First-principles data

B20 CoSi [P213]
functional: AM05
calculated gap between filled and empty levels: 0.000 eV

Bi3Te2Se [P-3m1]
functional: mBEEF
calculated gap between filled and empty levels: 0.000 eV

ordered Sn0.25Si0.25Ge0.5 [P-4m2], Vac_Sn⁰, 32-atom cell
functional: r²SCAN+rVV10
calculated gap between filled and empty levels: 0.000 eV

Li2B2S5 [Cmcm], Ge_B, 1 in 8
functional: TASK
calculated gap between filled and empty levels: 1.068 eV

In3Ga2P2Sb3 [Cm], Ga_P⁰ (next to 4 In), 30-atom cell
functional: HSE06 hybrid DFT
remark: doubtful: the moment doesn't fit the electron count, so bands are partly filled on this k-mesh
calculated gap between filled and empty levels: 0.000 eV
net spin moment of the cell: 1 μB
largest spin moment on one atom: 0.127 μB

MgCdZn2O4 [R3m], neutral Cd vacancy, 32-atom cell
functional: HSEsol
calculated gap between filled and empty levels: 0.995 eV
net spin moment of the cell: 2 μB
largest spin moment on one atom: 0.566 μB

ordered CdSe0.625Te0.375 [P3m1], Se_i⁰, 48-atom cell
functional: N12
calculated gap between filled and empty levels: 0.000 eV

InGaAl2P4 (indium gallium aluminum phosphide) [Amm2], Vac_Al⁰, 32-atom cell
functional: GGA-PBEsol
calculated gap between filled and empty levels: 0.000 eV

MgSe (magnesium selenide) [P42/mnm], As_Se, 1 in 16
functional: HISS
calculated gap between filled and empty levels: 1.915 eV
net spin moment of the cell: 1 μB
largest spin moment on one atom: 0.460 μB

HgGa4As4S [Cm]
functional: DFT-LDA
calculated gap between filled and empty levels: 0.121 eV

GaAl6P2As5 [R3m], Vac_As⁰ (site 3 of 5), 42-atom cell
functional: HSE06 hybrid DFT
calculated gap between filled and empty levels: 0.000 eV

Ga7P3Sb4 [Cm], B_Ga (site 1 of 7), 1 in 21
functional: HSE06 hybrid DFT
calculated gap between filled and empty levels: 0.123 eV